When an O atom (neighbours Ga at 1.93 Å (which has 4 O), In at 2.18 Å (6 O), In at 2.26 Å (4 O), In at 2.27 Å (6 O); 2.56 Å from the defect) at an O vacancy (charge 0; the missing O was bonded to 2 In and 1 Ga; nearest metals In at 1.5 Å, In at 1.8 Å, Ga at 2.2 Å, In at 3.6 Å and Ga at 3.7 Å) in amorphous In-Ga-Zn oxide (In:Ga:Zn = 3:2:1) is calculated with r²SCAN with a full core hole (remark: such values missed their lab check; a learned potential made the glass; the structure isn't a minimum in HSE06), the O K-edge NEXAFS onset shift referenced to the same atom without the defect is -0.61 eV and the shift of the intensity-weighted mean energy of the O K-edge absorption vs. the same atom with the defect absent is -0.11 eV.